Simulation summary

Compound	Space group	Case	Theory	Remark	Result
GeO	-	sheet	DFT (r2SCAN)	-	harmonic average of the effective mass of holes over crystal directions 2.646 m0
Si2GeO6	C222	+3% biaxial strain in the (001) plane	DFT (PBE)	doubtful	harmonic average of the effective mass of holes over crystal directions 2.946 m0; total energy per atom referenced to zero strain 9.345 meV/atom